| Compound | Case | Theory | Remark | Result |
|---|---|---|---|---|
| interstitial H in amorphous In-Zn-O with an In/Zn atomic ratio of 1/5 | mean over sites | DD-PBE0 + transition-state theory with r2SCAN prefactors | a learned potential made the glass; not checked against measurements; only 9 of 24 sites gave a value; a larger cell would probably lower r2SCAN's barrier at most sites | log10 rate constant (s⁻¹) at 100 °C for transfer of H from metal to oxygen forming OH, lowest-barrier path, charge state -1 -1.0; log10 rate constant (s⁻¹) at 250 °C for transfer of H from metal to oxygen forming OH, lowest-barrier path, charge state -1 3.0; log10 rate constant (s⁻¹) at 400 °C for transfer of H from metal to oxygen forming OH, lowest-barrier path, charge state -1 5.3 |
| isolated F⁰–Zr⁰ atom pair | lowest electronic state found, head-on collision, by centre-of-mass energy | scalar-relativistic ωB97M-V | not checked against measurements | r_min at 1 eV 1.380 Å; r_min at 3 eV 1.340 Å; r_min at 10 eV 1.238 Å; r_min at 30 eV 1.076 Å; r_min at 100 eV 0.856 Å; r_min at 300 eV 0.661 Å |
| Si(100)-(2×1), with one H on each dimer atom, after replacing 3.4 H per nm² by Cl | reaction H(surface) + 1/2 Cl2(g) → Cl(surface) + 1/2 H2(g), 1.18 nm² cell | HSE06//r2SCAN+rVV10 | r2SCAN+rVV10 missed its lab check on metals | average reaction energy from zero to this coverage -1.62 eV |
| Ce on the Al site at the 180° domain boundary on the (10-10) plane in wurtzite AlN | the zigzag inversion boundary IDB*, charge +1, one defect per 93 Å² of wall, wall moving held flat | r2SCAN+rVV10 | not checked against measurements | intrinsic domain-wall motion barrier (no defect) for the same wall area 3.109 eV |